Computed values

Compound	Symmetry	System	Theory	Remark	Result
amorphous SiOₓ with x = 1.5 (modelled as Si44O66)	-	reaction Si-O + H2 → Si-H + H-O of one molecule with one Si-O bond, at one 1.63 Å bond picked as typical, with the attacked Si bonded to 3 O and 1 Si, and the leaving O to 2 Si at an angle of 146° to the bond	rev-vdW-DF2 on r2SCAN+rVV10 geometries	barely checked against measurements; the glass is a bond-switching model; probably about 0.2 eV too low, to judge by coupled cluster on molecules	transition-state energy (relative to the free gas and the empty glass) 2.72 eV; activation barrier (from the molecule's lowest state beside the bond) 2.80 eV
4H-SiC(0001):OH, with a 1:1 ratio of OH to top-layer Si atoms	-	ordered monolayer of the silanetriol C6H3F5O3Si (O-H* + R-Si(OH)3 → O-Si(OH)2R* + H2O, R = pentafluorophenyl)	rev-vdW-DF2	not checked against measurements; on the hexagonally stacked one of this polytype's two terraces; the silanes aren't cross-linked; a small difference, which magnifies errors	reaction energy per added molecule (on going from 3.05 to 3.49 per nm², negative if favourable) 2.4 eV; reaction energy per added molecule (on going from 3.49 to 4.07 per nm², negative if favourable) 2.4 eV
(1,5-cyclooctadiene)(ethylcyclopentadienyl)iridium adsorbed on bare Ir(111)	-	coverage 0.63 per nm², intact	r2SCAN+rVV10	partly dissociated, with a bond stretched by over 18%	shortest bond from adsorbate Ir to surface Ir 2.63 Å; shortest bond from adsorbate C to surface Ir 2.14 Å; largest change in Ir-C bond length on adsorption 1.507 Å; largest change in C-C bond length on adsorption -0.065 Å; largest change in C-H bond length on adsorption 0.035 Å
zinc-blende ZnS	-	substitutional silver impurity at the zinc site complexed with a substitutional sodium impurity at the zinc site, lowest-energy configuration for each charge state	DD-r2SCAN	not checked against measurements	lowest principal value of the elastic dipole (positive if it expands the crystal) (charge 0) 3.4 eV; middle principal value of the elastic dipole (positive if it expands the crystal) (charge 0) 13.0 eV; highest principal value of the elastic dipole (positive if it expands the crystal) (charge 0) 14.5 eV
rutile tin(IV) oxide	P42/mnm, tetragonal	substitutional cadmium impurity at the tin site, charge +1, spin 3/2, about C1 symmetry, nucleus: Sn with 6 O at 1.99 to 2.11 Å, 2.11 Å from the atom with the most spin	DD-PBE0 on HSE06 geometries	the isotropic part lacks core polarization	isotropic ¹¹⁹Sn hyperfine coupling a 51.4 MHz; axial ¹¹⁹Sn hyperfine coupling b (A∥ = a + 2b) 1.68 MHz
polar o-phase (Pca21) ZrO2 (101) film with 8 layers of metal ions and vacuum on both sides	-	polar axis: c, in-plane lattice: relaxed, areas: as cut, surfaces: bare, face labels: by as-cut polarization	r2SCAN+rVV10	this method missed its lab check; the film left that phase as it relaxed, and what it became depends on the search	change from the bulk in the spacing between cation layers 1 and 2 (counted from the polarization's positive face) -28.3 %; change from the bulk in the spacing between cation layers 2 and 3 (counted from the polarization's positive face) 21.2 %; change from the bulk in the spacing between cation layers 3 and 4 (counted from the polarization's positive face) -17.8 %; change from the bulk in the spacing between cation layers 4 and 5 (counted from the polarization's positive face) 15.9 %; change from the bulk in the spacing between cation layers 5 and 6 (counted from the polarization's positive face) -17.8 %; change from the bulk in the spacing between cation layers 6 and 7 (counted from the polarization's positive face) 21.2 %
ZrSiO4	I41/amd	N on O's site, charge +2, spin 1/2, about C1 symmetry, nucleus: Zr with 8 O at 2.04 to 2.53 Å, 3.43 Å from the atom with the most spin	DFT-HSE06	a lower, rearranged state exists	quadrupole coupling eQVzz/h of ⁹¹Zr -44.7 MHz; field-gradient asymmetry η 0.40; net spin on the atom (in its Voronoi cell) 0.005 electrons; net s spin on the atom (in its PAW sphere) 0.001 electrons; net p spin on the atom (in its PAW sphere) 0.001 electrons; net d spin on the atom (in its PAW sphere) 0.002 electrons
amorphous oxide of Ga and Zn in the atomic ratio 5:1	-	Zn atom (neighbours O at 1.98, 2.02, 2.16 and 2.18 Å; H at 1.68 Å; nearest metal Ga at 2.75 Å; 1.68 Å from the defect) at interstitial H (charge -1; as H on metal; nearest metals Zn at 1.7 Å, Ga at 1.7 Å, Zn at 2.8 Å, Ga at 3.1 Å and Ga at 3.1 Å)	r2SCAN ΔSCF	not checked against measurements; a learned potential made the glass; usually not the lowest form at this charge; without the cell's charged background, about 0.2 eV higher per unit of positive charge	core-level Zn 2p binding-energy shift (relative to its element's mean in the defect-free film) -0.12 eV
indium monophosphide	F-43m, cubic	phosphorus recoil atom, single 15.7 eV recoil along [0.17 -1 0.01] in a 144-atom cell at 0 K, 4-fold In coordination, launched 48° from the vector to a bonded neighbour, initial line of flight passing 1.7 Å from the In atom 4.6 Å ahead	r2SCAN molecular dynamics	-	kinetic energy of the struck atom (at 38.35 fs) 6.10 eV; kinetic energy of the struck atom (at 59 fs) 3.87 eV; kinetic energy of the struck atom (at 86.68 fs) 2.68 eV; kinetic energy of the struck atom (at 129.85 fs) 0.92 eV; kinetic energy of the struck atom (at 193.33 fs) 0.33 eV; kinetic energy of the struck atom (at 291.57 fs) 0.12 eV
Ruddlesden-Popper Ca5Sn4O13	-	stress-free, space group Cmc21	r2SCAN+rVV10	not checked against measurements	mean bond length of Ca 2.402 Å; shortest bond of Ca 2.249 Å; effective coordination number of Ca 6.1; largest displacement of Ca from its ideal site 0.40 Å; mean bond length of Sn 2.064 Å; shortest bond of Sn 2.043 Å
single Ir impurity atom in glassy SiOₓ with x = 1.75	-	ground-state site in each structural model, averaged over models	PBEsol on r2SCAN geometries	not checked against measurements; the glass is a bond-switching model	transition level above valence band (+1/-1) 1.91 eV
disilicon dinitride oxide	Cmc21, orthorhombic	interstitial palladium (Pd(i)) diffusion, path: the lowest for long-range travel along one line, charge 0	DFT-HSE06	not checked against measurements	migration barrier 0.42 eV; migration volume (positive if pressure raises the barrier) 4.2 Å³; slope of the migration barrier with tensile biaxial strain in the (001) plane -98 meV/%; slope of the migration barrier with tensile strain under uniaxial stress along [100] -14 meV/%
the second transition state in the aqueous oxidation of the Ge-Si bond of Ge(SiH3)F2-SiH3 (a cluster model of SiGe) by HO2⁻	-	3 further explicit waters, etchant at 1 mol/L, multistep oxidation; at this point: Si-O forms and Ge-O breaks	ωB97M-V/SMD//B3LYP-D4	-	Ge-Si Wiberg bond order (bond to the leaving group) 0.91; intrinsic atomic orbital charge on the central Ge 0.92 e; intrinsic atomic orbital charge on the leaving Si 0.49 e
α-aluminum(III) oxide	R-3c, rhombohedral	substitutional chromium impurity at the aluminum site, charge -2, spin 5/2, about C3 symmetry, nucleus: Al with 6 O at 1.78 to 2.00 Å, 3.85 Å from the atom with the most spin, mean of 3 alike	PBEsol on HSE06 geometries	-	quadrupole coupling eQVzz/h of ²⁷Al -5.84 MHz; net spin on the atom (in its Voronoi cell) 0.003 electrons
amorphous InGaZnO4 slab bearing 6.9 OH per square nanometer of surface	-	band of the O-H stretch of OH bonded to Ga (one mode per cell) at the reacting site after the step O-SiH2(NHtBu)* + H2O → O-SiH2(OH)* + tBuNH2 (earlier: SiH2(NHtBu)2 binds at O-H and loses NHtBu as tBuNH2), lateral cell size 1.2 nm²	DFT-PBEsol	not checked against measurements; one small patch, and a learned potential made the glass; the product may have lower forms; rough, from few k-points	infrared intensity (per cell, summed over both in-plane directions) 53 km/mol
SiMe3Cl adsorbed on AlN(10-10), with one OH on each top Al and one H on each top N	-	coverage 1.08 per nm², intact	r2SCAN+rVV10	the surface is metastable, as it has a lower form	shortest nonbonded distance from adsorbate Cl to surface H 2.64 Å; largest change in Si-Cl bond length on adsorption 0.020 Å
strontium difluoride	Fm-3m, cubic	cubic fluorite phase, [110] tensile loading, zero lateral and shear stresses	RPBE	past the first instability in r2SCAN	true tensile stress (at 30% tensile strain) 6.75 GPa
polar orthorhombic (Pca21) Hf0.5Zr0.5O2 with Ba on 3.12% of the cation sites and compensating vacancies on 1.56% of the O sites	-	(001) film, in-plane biaxial strain 0%, a single quasi-random Zr16Hf15BaO63 configuration, best (lowest) unconstrained path found for reversing P in 32 f.u.	HSE06 on r2SCAN+rVV10 geometries	not checked against measurements; the path passes a structure below both polar states	switching barrier 25.7 meV per formula unit
gaseous GeCl3Br	-	name: bromotrichlorogermane	binary-encounter-Bethe (BEB) theory on G0W0 levels//ωB97X-D3(BJ)	not checked against measurements	electron energy at the peak of the ionization cross section 66 eV
Si3N4 (amorphous, surface NH2: 4.3 nm⁻², surface NH: 4.3 nm⁻²)	-	etch step (*N)3Si(NH2) + HCl(g) → (*N)3SiCl + NH3(g) (HCl replacing NH2), at the silicon atom originally bound to nitrogen at 1.73, 1.73, 1.79 and 1.79 Å, with the 1.73 Å bond being cleaved, 1.16 nm² slab model	rev-vdW-DF2//r2SCAN+rVV10	not checked against measurements; its edge-sharing tetrahedra may be unusually reactive; one patch of a glass that a learned potential made; one site of one small amorphous model; the surface is metastable, as it has a lower form	reaction energy (from the separated reactants to the separated products) -0.48 eV; reaction energy (from the separated reactants to the adsorbed products, before desorption) -0.97 eV; desorption energy of the gaseous product 0.48 eV
baddeleyite-type hafnium(IV) oxide	-	substitutional nitrogen impurity at the oxygen site complexed with a substitutional strontium impurity at the hafnium site, charge +2, spin 1/2, on the O site with 3 Hf at a mean 2.08 Å, about C1 symmetry, nucleus: Hf with 7 O at 2.03 to 2.36 Å, 3.24 Å from the atom with the most spin	DD-PBE0 on HSE06 geometries	-	net spin on the atom (in its Voronoi cell) 0.010 electrons
amorphous oxide of In and Ga in the atomic ratio 1:5	-	O atom (bonded to 3 Ga; 2.87 Å from the defect) at an O vacancy (charge 0; the missing O was bonded to 3 Ga; nearest metals Ga at 1.4 Å, Ga at 1.8 Å, Ga at 2.2 Å, Ga at 3.4 Å and Ga at 3.4 Å)	DFT-r2SCAN	not checked against measurements; a learned potential made the glass; with the core hole its sign may differ	initial-state O 1s binding-energy shift (relative to its element's mean in the defect-free film) 0.10 eV; initial-state O 1s binding-energy shift (relative to the same atom without the defect) 0.06 eV
cubic scandium sesquioxide	Ia-3, cubic	substitutional nitrogen impurity at the oxygen site complexed with a scandium-site vacancy, charge state -3, C1 symmetry	HSE06 at r2SCAN's lattice	the defect has a further local mode, which wasn't calculated	mean distance from N to 3 Sc neighbours (for the defect's N) 2.098 Å
wurtzite ZnS with Cd on 41.7% of the cation sites	-	stress-free, one quasi-random Zn28Cd20S48 cell	r2SCAN+rVV10	not checked against measurements	static permittivity perpendicular to c (at fixed strain) 8.53; static permittivity along c (at fixed strain) 9.03; optical permittivity perpendicular to c 5.45; optical permittivity along c 5.56
single chromium adatom at an A-type step, with its square microfacet, on Rh(111)	-	-	transition-state theory on RPBE with PBEsol's prefactor	the same calculation in r2SCAN+rVV10 missed its lab check on barriers; the prefactor is assumed, and may be tenfold off	rate per path of descending the step by exchange (25 °C) 1.3e+06 s⁻¹; rate per path of descending the step by exchange (100 °C) 2.5e+07 s⁻¹; rate per path of descending the step by exchange (250 °C) 7.3e+08 s⁻¹; rate per path of descending the step by exchange (400 °C) 4.7e+09 s⁻¹
extra Ni atom in organosilicate glass (SiCOH) with one methyl group to each Si	-	charge q = +1, E_F − E_VBM = E_g/2, mean of the per-cell minimum-energy sites	r2SCAN+rVV10 on r2SCAN geometries	not checked against measurements; the glass is a bond-switching model	solution energy (against bulk Ni) 2.65 eV; solution energy (against a free Ni atom) -2.20 eV
ordered Mg0.5Zn0.5O	Pmc21, orthorhombic	substitutional silicon impurity at the magnesium site, atomically ordered alloy, each species in equilibrium with its pure elemental phase	r2SCAN with HSE06 band edges	not checked against measurements	formation energy with Fermi level in mid gap -1.61 eV; most stable charge with Fermi level in mid gap 2 e
clean Co(0001)	-	C atom (in CH3; bonded to 3 H, and to 3 Co of the surface) of reacted AlHMe2 (split into CH3Al (on Co), H (on Co) and CH3 (on Co)), surface coverage 1.19 nm⁻²	RPBE ΔSCF on r2SCAN+rVV10 geometries	not checked against measurements; other products may be lower	core-level C 1s binding-energy shift (relative to C bonded to 3 H and Al in gaseous AlHMe2, after adding the adsorbate-free surface's work function) -0.97 eV
slab of Si0.5Ge0.5(100) with OH and H bonded to the Si and Ge atoms of each dimer, respectively, on alternating sides of the row	-	etch step (*GeH)(*Si)2Si(OH) + HCl(g) → (*GeH)(*Si)2SiCl + H2O(g) (HCl replacing OH), initial d(Si–O) = 1.66 Å, d(Si–Si) = 2.35 and 2.36 Å, d(Si–Ge) = 2.47 Å at the reacting Si, 1.66 Å bond cleaved, 1.22 nm² supercell	HSE06-D3(BJ)//r2SCAN+rVV10	r2SCAN+rVV10 missed its lab check on barriers; one random arrangement of the alloy	activation barrier (from the adsorbed state) 0.79 eV; transition-state energy (relative to the separated reactants) 0.32 eV; reverse barrier (from the adsorbed products) 1.02 eV
clean GaN(10-10) surface	-	C atom (bonded to 3 C) of intact adsorbed Pt(MeCp)Me3, surface coverage 1.01 nm⁻²	PBEsol ΔSCF on r2SCAN+rVV10 geometries	its lab check passed, but had no case like this; partly dissociated, with a bond stretched by over 18%; at best metastable, as a reacted form is lower	core-level C 1s binding energy (from the vacuum level of the adsorbate-free surface, calibrated to one measured line) 289.50 eV
MoOF4 adsorbed on CH3-precovered Mo(110) with 7.1 CH3 per nm²	-	simulation cell of 1.12 nm² in the surface plane	rev-vdW-DF2	this method missed its lab check on clean surfaces; the layer rearranges into a higher form than its reference, and a lower one may exist	adsorption energy (negative if bound) -1.82 eV
low-cristobalite SiO2(101) (single-silanol coverage: 4.9 nm⁻²)	-	band of the Zr-O stretch of OH bonded to Hf and Zr (mixed with the Hf-O stretch of O bonded to Hf and Zr; one mode per cell) at the reacting site after the step Zr-O-H* + Hf(NMe2)4 → Zr-O-Hf(NMe2)3* + HNMe2 (earlier: ZrCl4 binds at O-H and loses Cl as HCl, then H2O replaces the grafted group's Cl with OH, releasing HCl (three times)), lateral cell size 1.6 nm²	r2SCAN+rVV10	the product may have lower forms	mean length of the stretching bonds 2.060 Å; Cartesian force constant between the bond's two atoms (along the bond) 11.6 eV/Å²